{"formula": "ordered NbAs0.5P0.5", "sg": "Imm2", "xc": "SevenNet-0 (machine-learned potential)", "V/N [Å3/atom]": 17.1}